Computed values

With RPBE//rev-vdW-DF2, we obtain for the reaction Ru(dmbd)(CO)3* → Ru(CH3C(CH)C(CH2)CH3)(CO)3* + H* on Ru(0001) precovered with 7.5 H per nm² (1.59 nm² cell, dmbd: 2,3-dimethylbutadiene) (remark: a ligand is bound by another atom than usual; DFT didn't follow the whole path) an activation barrier from the adsorbed reactant of 0.76 eV.